Computed values

Q: What does PET-OMat-S (machine-learned potential) give for a sheet of Ge2SbAlSe5 (P3m1) (1 layer) (remark: doubtful: it includes the strain energy of another functional's geometry)?
A: The heat of formation is -0.36 eV per atom.

Q: What does PET-OMAD-S (machine-learned potential) give for Sc4AlInN6 (Cmmm)?
A: The heat of formation is -1.51 eV per atom.

Q: What does LDA give for MoCo₂B₄ (Immm)?
A: The heat of formation is -0.49 eV per atom.

Q: What does PBE+rVV10L give for PdNiSi₂ (Pmn2₁) (remark: doubtful: it includes the strain energy of another functional's geometry)?
A: The heat of formation is -0.49 eV per atom.

Q: What does PBE give for Sc₂GaAl₃N₆ (C2/m) (remark: doubtful: it includes the strain energy of another functional's geometry)?
A: The heat of formation is -1.16 eV per atom.

Q: What does PW91 give for InGa₂Al₃As₄P₂ (P1) (remark: doubtful: it includes the strain energy of another functional's geometry)?
A: The heat of formation is -0.44 eV per atom.

Q: What does PET-OMat-S (machine-learned potential) give for SnSi7 (C2/m)?
A: The heat of formation is 0.08 eV per atom.

Task: estimate the PBE result for ordered NbAs₀.₆₂₅P₀.₃₇₅ (P1).
Answer: heat of formation -0.81 eV per atom